Calculated properties

- ZnPdRhIn (F-43m, cubic): SCAN+rVV10 atomic volume 15.0 Å3/atom
- SnLa3O (Pm-3m, cubic), (001) biaxial strain, ε = +0.8%: r2SCAN atomic volume 26.2 Å3/atom
- HfAlB4 (P6/mmm), 1 + 1 superlattice: r2SCAN atomic volume 9.2 Å3/atom
- TaLaSrBaO6 (R3, rhombohedral): MS1 atomic volume 15.8 Å3/atom